Computed values

ordered Mg₀.₅Zn₀.₅Se in P3m1, trigonal was studied in PET-OMAD-S (machine-learned potential), where its c44 equals 14.36 GPa.
FeCoPtNi in Pmm2, orthorhombic was studied in PET-OMat-S (machine-learned potential), where its atomic volume equals 12.4 Å3/atom.